Computed values

Task: estimate the DFT-PBEsol result for Tl₂Te₅ (space group I4/m).
Answer: C44 6.12 GPa, νH 0.258, longitudinal acoustic velocity (polycrystalline average) 2.126 km s⁻¹, aggregate shear-wave velocity VS 1.215 km s⁻¹ and Debye characteristic temperature from elastic data 124.6 K

Task: estimate the PET-OMAD-S (machine-learned potential) result for GaCN₂ (space group P6₃/mmc).
Answer: C44 52.65 GPa

Q: What does DFT-PBE give for Cd5HgSe2Te4 (space group P3m1) (remark: doubtful)?
A: The C44 is 10.91 GPa, the νH is 0.364, the longitudinal acoustic velocity (polycrystalline average) is 3.005 km s⁻¹, the aggregate shear-wave velocity VS is 1.389 km s⁻¹ and the Debye characteristic temperature from elastic data is 143.6 K.

Q: What does DFT-PBE give for SnGeS2 (space group P4/mmm) (remark: doubtful)?
A: The C44 is 25.43 GPa, the νH is 0.232, the longitudinal acoustic velocity (polycrystalline average) is 4.829 km s⁻¹, the aggregate shear-wave velocity VS is 2.854 km s⁻¹ and the Debye characteristic temperature from elastic data is 331.4 K.

Task: estimate the SevenNet-0 (machine-learned potential) result for AgCuAl2 (space group P3m1).
Answer: C44 32.33 GPa, νH 0.376, longitudinal acoustic velocity (polycrystalline average) 4.780 km s⁻¹, aggregate shear-wave velocity VS 2.135 km s⁻¹ and Debye characteristic temperature from elastic data 288.3 K

Q: What does Stillinger-Weber (force field) give for hexagonal cadmium(II) telluride?
A: The C44 is 18.20 GPa, the νH is 0.298, the longitudinal acoustic velocity (polycrystalline average) is 3.437 km s⁻¹, the aggregate shear-wave velocity VS is 1.844 km s⁻¹ and the Debye characteristic temperature from elastic data is 189.3 K.
As measured, CdTe (F-43m) has a Debye temperature of 162 K. As measured, CdTe (zincblende, F-43m) has a Poisson's ratio of 0.41, a longitudinal speed of sound of 3.4 km/s (300 K) and a transverse speed of sound of 1.7 km/s (300 K).

Task: estimate the SevenNet-0 (machine-learned potential) result for CuCe₂S₄ (space group I4/mmm).
Answer: C44 1.91 GPa and νH 0.427

Task: estimate the SevenNet-l3i5 (machine-learned potential) result for Ga₆PAs₅ (space group P3m1).
Answer: C44 27.48 GPa, νH 0.286, theoretical Vickers hardness (Hv, empirical model) 4.677 GPa, longitudinal acoustic velocity (polycrystalline average) 4.591 km s⁻¹, aggregate shear-wave velocity VS 2.512 km s⁻¹ and Debye characteristic temperature from elastic data 292.3 K

Q: What does Stillinger-Weber (force field) give for Cd₇Se₂Te₅ (space group R3m)?
A: The C44 is 20.41 GPa, the νH is 0.289, the longitudinal acoustic velocity (polycrystalline average) is 3.586 km s⁻¹, the aggregate shear-wave velocity VS is 1.952 km s⁻¹ and the Debye characteristic temperature from elastic data is 204.0 K.

Q: What does PET-OMat-S (machine-learned potential) give for CuAgTi₂ (space group P4mm)?
A: The C44 is 83.33 GPa, the νH is 0.315, the longitudinal acoustic velocity (polycrystalline average) is 5.092 km s⁻¹, the aggregate shear-wave velocity VS is 2.646 km s⁻¹ and the Debye characteristic temperature from elastic data is 351.7 K.

Q: What does PET-MAD-S 1.6+D3(BJ) (machine-learned potential) give for KAlF4 (space group I-4m2)?
A: The C44 is 12.16 GPa.

Task: estimate the PET-OMAD-S (machine-learned potential) result for ZnLiH₂ (space group P4/mmm).
Answer: C44 31.25 GPa, νH 0.291, longitudinal acoustic velocity (polycrystalline average) 4.859 km s⁻¹, aggregate shear-wave velocity VS 2.636 km s⁻¹ and Debye characteristic temperature from elastic data 421.6 K